Computed values

Task: estimate the RPBE result for Sn at the coincidence interface of Mo(110) with Ti(0001) (one solute atom per 1.05 nm², matched at 15:14 surface cells, rotated by 0.4°, Ti strained by 1.4% and -0.6%) (remark: the same calculation in r2SCAN missed its lab check; an idealized interface, with no sites tried inside the Ti; the partner has distorted; a lower, rearranged form isn't counted; the host has moments that may be an artifact).
Answer: Rice-Wang change in the work of separation per solute atom (negative if embrittling) (solute on the Ti fracture surface) -1.14 eV

Task: estimate the binary-encounter-Bethe (BEB) theory on G0W0 levels//ωB97X-D3(BJ) result for gaseous CoOCl2 (name: dichlorooxocobalt) (remark: not checked against measurements).
Answer: electron-impact ionization rate coefficient (Maxwellian electrons, kT = 2 eV) 1.4e-16 m³/s, electron-impact ionization rate coefficient (Maxwellian electrons, kT = 3 eV) 1.5e-15 m³/s, electron-impact ionization rate coefficient (Maxwellian electrons, kT = 5 eV) 1.1e-14 m³/s and electron-impact ionization rate coefficient (Maxwellian electrons, kT = 10 eV) 6.6e-14 m³/s

Task: estimate the DFT (r2SCAN) result for an O atom (of a hydroxyl; neighbours Zn at 1.93 Å (which has 4 O), Zn at 1.93 Å (4 O); H at 1.022 Å; 1.02 Å from the defect) at interstitial H (charge -1; as a hydroxyl; nearest metals Zn at 2.4 Å, Zn at 2.6 Å, Zn at 2.7 Å, Zn at 2.9 Å and Zn at 3.0 Å) in indium zinc oxide (amorphous, 1 In per 5 Zn) (remark: such values missed their lab check; a learned potential made the glass; it may ionize in a larger cell; metals trap two of the electrons, and in HSE06 such forms are almost never as stable as charge +1).
Answer: quadrupole coupling C_Q of ¹⁷O -4.30 MHz and field-gradient asymmetry η 0.88

Q: What does DFT (r2SCAN) give for an O atom (bonded to 4 In; 3.16 Å from the defect) at an O vacancy holding one H (charge +1; as H on metal; the missing O was bonded to 4 In; nearest metals In at 1.9 Å, In at 2.2 Å, In at 2.2 Å, In at 2.7 Å and In at 3.4 Å) in In$_2$O$_3$ in the amorphous phase (remark: not checked against measurements; a learned potential made the glass; without the cell's charged background, about 0.2 eV higher per unit of positive charge; with the core hole its sign may differ)?
A: The initial-state O 1s binding-energy shift (relative to its element's mean in the defect-free film) is 0.28 eV and the initial-state O 1s binding-energy shift (relative to the same atom without the defect) is -0.07 eV.

Q: What does r2SCAN+rVV10//rev-vdW-DF2 give for the CCHCHCC adsorbate on Ir(100) (remark: the same calculation in rev-vdW-DF2 missed its lab check)?
A: The formation energy (against CH4(g) and H2(g)) is 5.33 eV.

Q: What does ωB97M-V/SMD//B3LYP-D4 give for the intermediate of water-mediated Al-As bond cleavage in AlCl2(H2O)-AsH2 (AlAs cluster model) in aqueous solution (3 further explicit waters, in pure water, hydrolysis; at this point: with the bond whole and no new group other than water on the metal)?
A: The Al-As Wiberg bond order (bond to the leaving group) is 0.32, the intrinsic atomic orbital charge on the central Al is 1.13 e and the intrinsic atomic orbital charge on the leaving As is 0.23 e.

Task: estimate the HSE06-D3(BJ)//r2SCAN+rVV10 result for the etch step (*N)2(*NH)SiH + HF(g) + H2O(g) → (*N)2SiHF···*NH2 + H2O(g) (HF adding across the Si-N back bond (to *NH), with H2O as the proton's relay) on β-Si$_3$N$_4$(0001) with 6.0 × 10¹⁴ Si-H and 6.0 × 10¹⁴ NH cm⁻² (periodic slab with a lateral area of 1.50 nm²) (remark: r2SCAN+rVV10 missed its lab check on barriers; a lower path may exist).
Answer: activation barrier (from the adsorbed state) 1.23 eV, transition-state energy (relative to the separated reactants) 0.27 eV and reverse barrier (from the adsorbed products) 0.54 eV

Q: What does PBEsol on HSE06 geometries give for Tc on Al's site in wurtzite AlN [P63mc] (charge -1, spin 5/2, about C3v symmetry, nucleus: Tc with 4 N at 2.14 to 2.15 Å, part of the defect and with the most spin) (remark: not checked against measurements)?
A: The quadrupole coupling eQVzz/h of ⁹⁹Tc is 0.65 MHz.

Task: estimate the r2SCAN+rVV10 result for a shorted capacitor of polar (Pca21) Hf0.5Zr0.5O2 (001) between Mo(110) electrodes (8 cation planes thick, ordered alloy, bcc Mo strained to fit the film, abrupt single-domain model, polarization counted from cubic fluorite, with Mo in place of all the outermost cations and 1 O added for each outermost cation at its top interface, polarized away from the top interface) (remark: not checked against measurements; the film became distorted at an interface).
Answer: out-of-plane zero-field polarization of the structure in the film's middle (counted from cubic fluorite) 41.5 μC/cm², out-of-plane strain in the film's middle (relative to the bulk at the same in-plane lattice) 0.3 % and mean out-of-plane polar cation-anion offset in the bulk 0.29 Å

Task: estimate the ωB97M-V/SMD//B3LYP-D4 result for the second reaction intermediate for cleaving the Si–N bond of Si(NHSiH$_3$)$_2$(NH$_2$)–NHSiH$_3$ (a cluster representing silicon nitride) with H$_3$PO$_4$ and H$_3$O⁺ in water (3 further explicit waters, etchant at 1 mol/L, its parts already together, associative path; at this point: adduct).
Answer: Si-N Wiberg bond order (bond to the leaving group) 0.41, intrinsic atomic orbital charge on the central Si 1.74 e, intrinsic atomic orbital charge on the leaving N -0.92 e and Si-O Wiberg bond order (new bond) 0.62

Task: estimate the optB86b-vdW on r2SCAN geometries result for vacancy-mediated migration of germanium in niobium nitride (NbN) [#187] (substitutional on the Nb site, paired with a Nb vacancy, chemical potentials limited by the elemental phases or spontaneous vacancy formation, competing compounds neglected) (remark: the same calculation in r2SCAN missed its lab check; diffusion in real samples may be far faster).
Answer: activation energy of diffusion with equilibrium vacancies (Nb-rich) 5.92 eV and activation energy of diffusion with equilibrium vacancies (N-rich) 3.25 eV

Task: estimate the r2SCAN+rVV10 result for an MFM capacitor at 0 V (ferroelectric: tetragonal P4mm BaTiO$_3$ (001), both electrodes: Cr (001)) (16 cation planes thick, ending in TiO2 below and BaO above, bcc Cr strained to fit the film, abrupt single-domain model, polarized away from the top interface, reached by spontaneous reversal from the opposite polarity, planes counted from the interface that the polarization points away from) (remark: not checked against measurements).
Answer: out-of-plane polar cation-anion offset in cation plane 7 0.14 Å, out-of-plane polar cation-anion offset in cation plane 8 0.15 Å, out-of-plane polar cation-anion offset in cation plane 9 0.13 Å, out-of-plane polar cation-anion offset in cation plane 10 0.14 Å, out-of-plane polar cation-anion offset in cation plane 11 0.12 Å and out-of-plane polar cation-anion offset in cation plane 12 0.13 Å

Task: estimate the PBEsol on r2SCAN geometries result for vacancy-mediated migration of hafnium in OsAl [#221] (begun from Hf on an Os site and an Os vacancy, lowest pair configuration with Hf relocated to an Al site) (remark: not checked against measurements; the host rearranges differently round the pair and the lone vacancy).
Answer: solute-vacancy binding energy (positive if they attract) 0.54 eV

Q: What does DD-r2SCAN give for interstitial Si in diamond cubic Si [Fd-3m] (net spin 1 μB at charge +1 and 0 μB at charge 0, in a metastable form at charge +1) (remark: one charge is never the lowest (negative U); such values missed their lab check)?
A: The relaxation energy (charge +1, from the geometry of charge 0) is 0.35 eV and the relaxation energy (charge 0, from the geometry of charge +1) is 0.44 eV.

Task: estimate the r2SCAN-D4/SMD//B3LYP-D4 result for the aqueous cleavage of the Ge-O bond of Ge(OH)-OGeOH (a cluster model of GeO) by HCl (3 further explicit waters, etchant at 1 mol/L, its parts already together, associative path) (remark: this method missed its lab check).
Answer: Gibbs energy barrier at 25 °C (largest rise from the reactants or any minimum reached first) 26.9 kJ/mol and log10 of the Eyring rate per bond in s⁻¹ (25 °C, 1 mol/L of preassociated etchant) 8.1

Task: estimate the PBEsol on r2SCAN geometries result for Sn migration by the vacancy mechanism in Re [P63/mmc] (on Re's site, paired with a vacancy of Re) (remark: not checked against measurements).
Answer: migration barrier (within the (001) plane) 2.03 eV, upper bound on the migration barrier (in all three dimensions) 2.09 eV, top of the highest hop in which the guest moves (above the lowest guest-vacancy pair) 1.07 eV and solute-vacancy binding energy (positive if they attract) 0.58 eV

Q: What does r2SCAN+rVV10 give for the reaction Si-N + H2 → Si-H + H-N of one molecule with one Si-N bond in Hf$_2$Si$_2$O$_5$N$_2$ glass (at one 1.74 Å bond picked as typical, with the attacked Si bonded to 1 O and 3 N, and the leaving N to 2 Si and 1 Hf at angles of 91° and 138° to the bond) (remark: barely checked against measurements; a learned potential made the glass; other bonds change too; probably about 0.2 eV too low, to judge by coupled cluster on molecules; the search is unsure in glasses with a metal; the attacked bond doesn't fully break)?
A: The transition-state energy (relative to the free gas and the empty glass) is 2.61 eV and the activation barrier (from the molecule's lowest state beside the bond) is 2.84 eV.

Q: What does DFT (r2SCAN) give for the (Si$_{\mathrm{La}}$–N$_{\mathrm{O}}$) defect complex in hexagonal lanthana [#164] (charge -2, at a 6-fold site of O, C1 but nearly Cs symmetry, local vibrational mode: the 2nd highest of 3, mainly a stretch of O-Si) (remark: its lab check passed, but had no case like this)?
A: The harmonic wavenumber is 612 cm-1, the harmonic wavenumber (³⁰Si in place of ²⁸Si at the defect's Si) is 606 cm-1 and the harmonic wavenumber (¹⁸O in place of ¹⁶O at an O 1.76 Å from the defect's Si) is 595 cm-1.

Task: estimate the rev-vdW-DF2 result for an ordered monolayer of the alkyne C20H38 (R-C≡CH → RCC* + ½ H2, R = octadecyl) on pristine RuAl(110) (3.99 × 10¹⁴ molecules/cm², 1 per cell) (remark: this kind of calculation missed its lab check; r2SCAN+rVV10's magnetism here may be an artefact; such tilts were far too large).
Answer: tilt of the tails from the surface normal 46 degrees

Q: What does r2SCAN ΔSCF on r2SCAN+rVV10 geometries give for an F atom (in C5HF6O2; bonded to C; one of 6 alike) of reacted hexafluoroacetylacetone (enol) (split into C5HF6O2 (on Hf) and H (on O)) on hydroxylated ($\bar{1}$11) surface of monoclinic HfO$_2$ with 2.3 terminal and 2.3 bridging OH groups per nm² (coverage 0.76 × 10¹⁴ cm⁻²) (remark: not checked against measurements; other products may be lower)?
A: The core-level F 1s binding-energy shift (relative to F bonded to C in gaseous Hhfac, a mean over 6 such atoms) is -0.99 eV, the initial-state part of the F 1s shift (relative to F bonded to C in gaseous Hhfac, a mean over 6 such atoms) is -0.13 eV and the final-state (screening) part of the F 1s shift (relative to F bonded to C in gaseous Hhfac, a mean over 6 such atoms) is -0.86 eV.

Q: What does HSE06 (relaxed in HSE06) give for an O vacancy with one H inside, in amorphous InGeO (cation ratio In:Ge = 5:1) (mean across sites) (remark: a learned potential made the glass; not checked against measurements; in r2SCAN it would probably ionise first at some sites)?
A: The lowest single-hop barrier (charge +1, H moves among the metals) is 1.39 eV and the lowest single-hop barrier (charge +1, from H on metal to a hydroxyl) is 1.07 eV.

Task: estimate the DFT (r2SCAN) result for a Zn atom (bonded to 4 O; 2.73 Å from the defect) at interstitial H (charge +1; as a hydroxyl; nearest metals Zn at 2.4 Å, Zn at 2.4 Å, Zn at 2.5 Å, Zn at 2.5 Å and Zn at 2.7 Å) in gallium zinc oxide (amorphous, 1 Ga per 5 Zn) (remark: such values missed their lab check; a learned potential made the glass).
Answer: quadrupole coupling C_Q of ⁶⁷Zn 24.9 MHz and field-gradient asymmetry η 0.22

Q: What does PBEsol on r2SCAN geometries give for Si$_{\mathrm{i}}$ in niobium diboride (NbB$_2$) [#191] (remark: not checked against measurements; it pushes an atom of B off its site)?
A: The solution energy (against bulk Si) is 7.69 eV.

Task: estimate the PBE0-D3(BJ)//ωB97X-D3(BJ) result for the reactant complex of the gas-phase abstraction TaH3Cp2 + CH3 → TaH2Cp2 + CH4 (in the doublet electronic state) (remark: not checked against measurements; strong spin-orbit coupling is left out).
Answer: enthalpy at 298 K relative to the separated reactants -6.6 kJ/mol

Q: What does r2SCAN-D4/SMD//B3LYP-D4 give for the reaction SiF$_3$-SiH(SiH$_3$)$_2$ + F⁻ (Si-Si cleavage, aqueous, Si cluster model) (associative attack at 1 molar etchant, with 3 more water molecules included explicitly) (remark: this method missed its lab check; no saddle was found, so a constrained structure stands in for it)?
A: The Gibbs energy of the first transition state relative to the separated reactants (Si-F forms, 25 °C) is 28.2 kJ/mol.

Task: estimate the DFT (r2SCAN) result for Nb$_{\mathrm{i}}$ in palladium silicide (Pd$_2$Si) [#189].
Answer: Bader charge of Nb 1.22 e, magnetic moment of Nb 0 μB, relaxation volume 21.0 Å³, shortest Nb-Pd distance 2.53 Å and shortest Nb-Si distance 2.57 Å

Q: What does B3LYP-D4/C-PCM give for the third transition state in the aqueous cleavage of the Si-H bond of SiF3-H by NH2O⁻ (3 further explicit waters, etchant at 1 mol/L, associative path; at this point: H transfer)?
A: The Si-H distance (bond to the leaving group) is 1.500 Å and the magnitude of the imaginary frequency is 804 cm-1.

Q: What does binary-encounter-Bethe (BEB) theory on G0W0 levels//ωB97X-D3(BJ) give for gaseous HCHO (name: formaldehyde) (remark: not checked against measurements)?
A: The total electron-impact ionization cross section at 12 eV is 0.0701 Å², the total electron-impact ionization cross section at 15 eV is 0.306 Å², the total electron-impact ionization cross section at 20 eV is 0.998 Å², the total electron-impact ionization cross section at 30 eV is 2.31 Å², the total electron-impact ionization cross section at 50 eV is 3.57 Å² and the total electron-impact ionization cross section at 70 eV is 3.98 Å².

Task: estimate the hybrid DFT (HSE06) result for oxygen-vacancy–nitrogen complex near the interface of an amorphous HfO$_2$ film on amorphous InGaZn$_4$O$_7$ (distance from interface 1 into the amorphous InGaZn$_4$O$_7$: 2.7 Å) (remark: one site in one model; includes a wider rearrangement of the stack; a lower state of another sort isn't counted; a lower structure may be missing; the passivant doesn't stay bonded at the defect; an unsure charge correction; its depth differs with its charge; not checked against measurements).
Answer: passivation reaction energy (negative if exothermic) exchanging atoms with N2 molecules (Fermi level at mid-gap of amorphous InGaZn4O7) -0.31 eV and passivation reaction energy (negative if exothermic) from NH3, releasing 3/2 H2 (Fermi level at mid-gap of amorphous InGaZn4O7) 0.81 eV

Q: What does r2SCAN with semicore states give for an O atom (bonded to 2 Ga and 1 Zn at 1.81 to 2.05 Å) in gallium zinc oxide (amorphous, 2 Ga per 1 Zn) (defect-free quenched configuration #6) (remark: such values missed their lab check; a learned potential made the glass)?
A: The quadrupole coupling C_Q of ¹⁷O is 4.35 MHz.

Task: estimate the rev-vdW-DF2 on r2SCAN+rVV10 geometries result for the reaction Zr-O + H2 → Zr-H + H-O of one molecule with one Zr-O bond in Zr$_2$Al$_2$O$_7$ glass (average of 3 typical bonds) (remark: the same calculation in r2SCAN+rVV10 missed its lab check on reaction energies; a learned potential made the glass; the search is unsure in glasses with a metal; at some sites the attacked bond doesn't fully break).
Answer: reaction energy (from the free gas and the empty glass, negative if favourable) 1.90 eV

Task: estimate the r2SCAN+rVV10//rev-vdW-DF2 result for the reaction N2H4* + Cl* → NH2NH* + HCl* on Ru(0001) precovered with 5.9 Cl per nm² (1.02 nm² cell) (remark: the same calculation in rev-vdW-DF2 missed its lab check on clean surfaces' barriers).
Answer: activation barrier from the separately adsorbed reactants 1.93 eV and reverse activation barrier from the separately adsorbed products 0.88 eV